Formula & Symmetry & System & Method & Remark & Result \\
\hline
Pt on Si's site near the interface of pseudomorphic Si0.75Ge0.25 on Si(001) & - & 2.1 Å into the Si0.75Ge0.25 from interface 1, site bonded to 4 Si & DFT-HSE06 & one site in one model & net spin magnetic moment in charge state +2 0.00 Bohr magnetons; shortest bond length of the Pt atom, to Si, charge state +2 2.357 angstrom; IAO atomic charge of Pt for the defect in charge state +2 0.26 e \\
NiSi & #62 & Rh at the Si position & optB86b-vdW on r2SCAN geometries & not checked against measurements; may not be converged with the cell's size & heat of solution of rhodium (references: bulk Rh and bulk Si) 1.61 eV \\
the reaction H2* → 2 H* on Rh(211) precovered with 2.2 (EtCp) per nm² & - & 1.78 nm² cell & harmonic transition-state theory on r2SCAN+rVV10//rev-vdW-DF2 & the same calculation in rev-vdW-DF2 missed its lab check on clean surfaces' barriers; the layer rearranges into a higher form than its reference, and a lower one may exist; the search may have missed a lower arrangement of the layer; the slab's lower magnetic state isn't used & log10(k_rev/s⁻¹) at 300 °C, per site at unit coverages 5.0; log10 of the reactive sticking coefficient at 300 °C, neglecting site blocking by the layer -0.2 \\
bixbyite In2O3 & - & N at the O position, charge +2, spin 1/2, about C1 symmetry, nucleus: In with 5 O at 2.14 to 2.19 Å and 1 N at 2.29 Å, 2.29 Å from the atom with the most spin & r2SCAN on HSE06 geometries & the isotropic part lacks core polarization & ¹¹⁵In isotropic hyperfine constant -122 MHz; ¹¹⁵In anisotropic HF coupling A_aniso (A∥ = A_iso + 2A_aniso) 2.04 MHz \\
N on O's site near the interface of amorphous SiO2 on amorphous InGaZnO4 & - & 0.8 Å into the amorphous InGaZnO4 from interface 1, at a site bonded to 1 Ga + 1 In + 1 Si & DFT-HSE06 & one site in one model; a metastable level; the glass itself may hold the carrier; includes a wider rearrangement of the stack; this method missed its lab check; includes rebonding & 1D configuration coordinate offset ΔQ, charge states +1/0 12.2 amu^½ Å \\
amorphous InGaZnO_x (In/Ga/Zn molar ratio 2/3/1) & - & O atom (bonded to 2 In, 1 Ga and 1 Zn at 1.89 to 2.24 Å), pristine, quenched model 4 & HSE06 on r2SCAN geometries & such values missed their lab check; a learned potential made the glass & C_Q (e²qQ/h) of ¹⁷O 3.10 MHz \\
In-Zn-O in the amorphous phase (In:Zn at. ratio 5:1) & - & O atom (bonded to 3 In; to 4 In without the defect; 3.15 Å from the defect) at an O vacancy holding one H (charge -1; as H on metal; the missing O was bonded to 3 In; nearest metals In at 1.7 Å, In at 1.9 Å, In at 2.3 Å, Zn at 3.0 Å and In at 3.8 Å) & LAK on r2SCAN geometries & such values missed their lab check; a learned potential made the glass; it may ionize in a larger cell; metals trap two of the electrons, and in HSE06 such forms are almost never as stable as charge +1 & C_Q (e²qQ/h) of ¹⁷O 3.70 MHz \\
Ga-Zn-O in the amorphous phase (Ga:Zn at. ratio 2:1) & - & Ga atom (bonded to 4 O; to 5 O without the defect; 2.36 Å from the defect) at an O vacancy (charge +2; the missing O was bonded to 3 Ga and 1 Zn; nearest metals Ga at 2.4 Å, Ga at 2.4 Å, Ga at 2.5 Å, Zn at 2.7 Å and Zn at 3.0 Å) & LAK on r2SCAN geometries & such values missed their lab check; a learned potential made the glass; includes a lasting rearrangement of the glass & ⁷¹Ga quadrupolar coupling constant C_Q -17.3 MHz \\
H interstitial in amorphous SnO2 & - & number of atoms: 156, sample index: 6, Fermi level: CBM, reference: ½H2 & HISS & a learned potential made the glass; not checked against measurements & defect formation energy at the lowest-energy site, q = +1 -1.74 eV; ΔE_f(q = -1) at the lowest-energy site, with q = -1 limited to the hydride 0.02 eV; ΔE_f of OH adjacent to two trapped electrons at its lowest-energy site (q = -1) -1.20 eV \\
amorphous InGaZnO4 (cooled at 3 K/ps) & - & O atom (neighbours Ga at 1.91 Å (which has 5 O), In at 2.07 Å (5 O), In at 2.12 Å (5 O); 2.42 Å from the defect) at an O vacancy (charge +2; the missing O was bonded to 3 In and 1 Zn; nearest metals In at 2.2 Å, In at 2.3 Å, In at 2.6 Å, Zn at 2.7 Å and Ga at 3.1 Å), 1 eV broadening, energy scale calibrated to ZnO's measured peak & r2SCAN with half a core hole & such values missed their lab check; a learned potential made the glass & O K-edge absorption onset at a cross section of 0.25 Mb 531.29 eV; absorption-weighted mean photon energy ⟨E⟩ at the O K edge from 528 to 548 eV 538.60 eV; X-ray absorption peak energy E_p (O K edge, 1st of 5 peaks) 532.5 eV; O K-edge absorption peak energy (2nd of 5 peaks) 534.7 eV; O K-edge absorption peak energy (3rd of 5 peaks) 536.5 eV; energy of the 4th of 5 peaks in the oxygen K-edge X-ray absorption spectrum 539.1 eV \\
H/Si0.25Ge0.75(001)-(2×1) (covered except at the reacting site) & - & band of the rock of GeH3 bonded to Si (mixed with the motion of the slab's own bonds; 4 modes per cell) at the reacting site after the step Ge2H6(g) → GeH3* + GeH3* (at the two atoms of one dimer (bare Si and bare Si)), slab model with a cell area of 2.5 nm² & rev-vdW-DF2 & not checked against measurements; the product may have lower forms & IR intensity per cell with the field normal to the surface 0.8 km/mol \\
near-interface V_O, monoclinic ZrO2(001) on amorphous SiO2 & - & at a depth of 0.6 Å in amorphous SiO2 from interface 2, with 1 Si and 1 Zr nearest neighbors & DFT-r2SCAN & one site in one model; shallow levels aren't counted & thermodynamically stable charge state at E_F = E_VBM of monoclinic ZrO2 2 e; most stable charge state with the Fermi level at the conduction-band minimum of monoclinic ZrO2 -1 e \\
gaseous MoH(CH2CHCHCH2)2(SiH3) & - & - & ωB97X-D3(BJ) & - & electric dipole magnitude 2.28 D \\
m-HfO2(-111) chlorinated to 9.2 Cl per nm² & - & reaction Hf* + Cl* + CF3COOH(g) → Hf(CF3COO)* + HCl(g) at a top Hf atom (originally bonded to 4 O and 3 Cl), in-plane supercell area: 1.31 nm2 & RPBE//r2SCAN+rVV10 & not checked against measurements; includes the strain of a crowded layer; may include a rearrangement of the surface & ΔE_uptake of the ligand -1.94 eV \\
Ga-Zn-O in the amorphous phase (Ga:Zn at. ratio 1:1) & - & H atom (neighbours Ga at 1.64 Å (which has 3 O), Ga at 1.80 Å (3 O); nearest O at 2.62 and 2.70 Å) at an O vacancy holding one H (charge 0; as H on metal; the missing O was bonded to 2 Ga and 1 Zn; nearest metals Ga at 1.7 Å, Ga at 1.9 Å, Zn at 2.3 Å, Zn at 3.0 Å and Zn at 3.3 Å) & LAK on r2SCAN geometries & a learned potential made the glass; it may ionize in a larger cell; this form is never the stable one in HSE06 & N_s↑ − N_s↓ in the atom's PAW sphere 0.012 electrons \\
a free-standing (-111) film of 6 cation layers cut from monoclinic (P21/c) Hf0.5Zr0.5O2 & - & Hf and Zr in alternate planes, bare, doped with 1 Zn for Hf and 1 O vacancy per 44 Å² cell, dopants in the middle layers & r2SCAN+rVV10 & not checked against measurements; the k-mesh can miss a band edge & ionization energy (IE) on the side with the higher vacuum energy 6.88 eV; ionisation potential referenced to the lower of the two faces' vacuum levels 6.38 eV; electron affinity E_ea of the termination with the higher vacuum energy 3.13 eV; E_vac − E_CBM on the side where the vacuum level is lower 2.64 eV; calculated band gap (counting any surface states) 3.7 eV \\
amorphous In-Zn oxide (In:Zn = 1:3) & - & O atom (neighbours Zn at 1.93 Å (which has 4 O), Zn at 1.98 Å (4 O), Zn at 2.03 Å (4 O), In at 2.25 Å (5 O)), defect-free, quenched sample 7, 1 eV broadening, energy scale calibrated to ZnO's measured peak & LAK with a full core hole on r2SCAN geometries & such values missed their lab check; a learned potential made the glass & energy of the 5th of 5 peaks in the oxygen K-edge X-ray absorption spectrum 547.2 eV \\
Cu2O & Pn-3m & interstitial Pd & r2SCAN with HSE06 band edges & a lower state may be missing; spin-orbit coupling matters here, and is left out; less sure for a partly filled d or f shell & (0/−1) thermodynamic transition level above the valence band edge 1.30 eV; (0/−1) thermodynamic transition level below the conduction band edge 0.73 eV \\
MoOF4 + SiH2I2 → MoOF3I + SiH2FI (gas-phase ligand exchange) & - & - & PBE0-D3(BJ)//ωB97X-D3(BJ) & not checked against measurements & reaction enthalpy ΔH_r (298 K) -27.1 kJ/mol \\
bare p(2x2) Ge(100) slab with buckled Ge–Ge dimers & - & band of the rock of CH3 bonded to C (mixed with the skeletal bend at N bonded to two C and Hf; skeletal bend at Hf bonded to two Ge and three N; the 3rd highest in wavenumber of 3 such; one mode per cell) at the reacting site after the step Hf(NEtMe)4 → Hf(NEtMe)3* + NEtMe*, slab model with a cell area of 1.3 nm² & r2SCAN+rVV10 & the product may have lower forms & assigned motion's contribution to the vibrational band 29 % \\
amorphous InGaZnO_x (In/Ga/Zn molar ratio 2/1/2) & - & O atom (bonded to 2 In and 2 Zn at 1.97 to 2.30 Å), pristine, quenched model 5 & HSE06 on r2SCAN geometries & such values missed their lab check; a learned potential made the glass & C_Q (e²qQ/h) of ¹⁷O -1.64 MHz \\
CF2/zb-ZnS(110) (clean) & - & 0.82 intact molecules per nm² & r2SCAN+rVV10 & a bond of the surface opens & shortest interfacial C-Zn bond, adsorbate C to substrate Zn 2.05 angstrom; shortest interfacial C-S bond, adsorbate C to substrate S 1.88 angstrom; largest Δr(C–F) upon adsorption 0.077 angstrom \\
pristine Pt(111) & - & surface Pt atom (bonded to 9 Pt, and to C of the adsorbate; 0.1 Å above the adsorbate-free surface's top heavy atom; one of 2 alike) beside the adsorbed product of the step Ni(CO)4 → Ni(CO)3* + CO*, at a coverage of 0.94/nm² & r2SCAN on r2SCAN+rVV10 geometries & the program warned about the relaxation's electronic state; the product may have lower forms & ground-state q_Bader(Pt) 0.04 e; Bader charge on core-ionised Pt, counting the hole's positive charge 0.10 e \\
Si & - & substitutional Au atom next to a Li interstitial, charge -1, spin 1/2, about C1 symmetry, nucleus: Si with 4 Si at 2.36 to 2.37 Å, 3.86 Å from the atom with the most spin & DD-PBE0 on HSE06 geometries & the isotropic part lacks core polarization & ²⁹Si isotropic hf coupling (A_xx + A_yy + A_zz)/3 -23.8 MHz; b(²⁹Si) (A∥ = a + 2b) -3.97 MHz \\
bare 4H-SiC(11-20) & - & surface Si atom (bonded to 3 C, and to Cl of the adsorbate; level with the adsorbate-free surface's top heavy atom) beside reacted HCl (split into Cl (on Si) and H (on C)), coverage 0.93 per nm² & r2SCAN+rVV10 & other products may be lower & d_min(Si–C) 1.81 angstrom; maximum Si–C bond length 1.95 angstrom; length of the Si-Cl bond to the adsorbed species 2.09 angstrom \\
H + Nb(CH3)3Cl2 → H2 + Nb(CH2)(CH3)2Cl2 (abstraction, gas phase) & - & - & ωB97X-D3(BJ) & - & R_C–H (reacting bond in reactant 1) 1.10 angstrom; Mayer bond order of the reacting C-H bond in the first reactant 0.92; q_Hirshfeld(Nb) in the first reactant 0.79 e; Hirshfeld charge of the reaction-site C atom in the first reactant -0.28 e \\
Ti(CH3)Cl3 on the Si/Ti-terminated (0001) surface of Ti5Si3 & - & - & detailed balance with unit sticking on optB88-vdW//rev-vdW-DF2 & the same calculation in rev-vdW-DF2 missed its lab check on binding energies; the program warned about an electronic state; some starts fell apart, so it may be short-lived & log10 of the thermal desorption rate constant k_des in s⁻¹ at 200 °C -10.8; log10 of the thermal desorption rate constant k_des in s⁻¹ at 300 °C -5.8; log10 of the thermal desorption rate constant k_des in s⁻¹ at 400 °C -2.3 \\
h-BN & #194 & Al at the B position next to O at the N position, at the measured lattice, charge -1, atom: B with 2 N at 1.42 to 1.44 Å and 1 O at 1.43 Å, 1.4 Å from the defect & PBEsol ΔSCF on r2SCAN geometries & such values missed their lab check, which had only other elements; less sure, as charge may have moved towards the hole & B 1s core-electron binding energy shift (ΔCEBE) relative to the pristine lattice 0.40 eV \\
amorphous InGaZnO_x (In/Ga/Zn molar ratio 1/1/4) & - & Ga atom (neighbours O at 1.83, 1.85 and 1.87 Å; H at 1.63 Å; nearest metal Zn at 2.97 Å; 1.63 Å from the defect) at an O vacancy holding two H (charge 0; as two H on metals; the missing O was bonded to 1 In, 1 Ga and 2 Zn; nearest metals Ga at 1.8 Å, Zn at 2.1 Å, In at 2.4 Å, Zn at 2.6 Å and Ga at 3.3 Å) & HSE06 ΔSCF on r2SCAN geometries & not checked against measurements; a learned potential made the glass & gallium 2p core-level binding energy minus its mean value in the film without defects 0.34 eV \\
β-Si3N4(0001) (6.0 NH2/nm², 6.0 NH/nm²) & - & C atom (in a molecule with no bond to the surface; bonded to H, 2 C and Hf; one of 8 alike) of intact adsorbed Hf(MeCp)2Me(OMe), at a coverage of 0.67/nm² & r2SCAN on r2SCAN+rVV10 geometries & - & ground-state q_Bader(C) -0.18 e; Bader charge on core-ionised C, counting the hole's positive charge -1.29 e; Bader electron gain ΔN of the adsorbate in response to core ionization (overestimates the transferred charge) 0.05; initial-state C 1s CLS range over like atoms (max − min) 0.21 eV \\
In-Ga-O in the amorphous phase (In:Ga at. ratio 3:1) & - & O atom (bonded to 3 In and 1 Ga at 1.93 to 2.24 Å), pristine, quenched model 5 & HSE06 on r2SCAN geometries & such values missed their lab check; a learned potential made the glass & C_Q (e²qQ/h) of ¹⁷O 2.52 MHz \\
aqueous conversion of [Fe(C7H6N2)(H2O)5]³⁺ (octahedral, sextet, ligand bound by 1 ring N, protonated at ring N) to [Fe(C7H6N2)(H2O)6]³⁺ (pentagonal bipyramidal, sextet, ligand bound by 1 ring N, protonated at ring N) & - & balanced by liquid water; ligand, in any protonation state: benzimidazole & LC-ωPBE-D3(BJ)/SMD//B3LYP-D4 with no outer waters & not checked against measurements & standard free energy change ΔG° at 25 °C 54.8 kJ/mol \\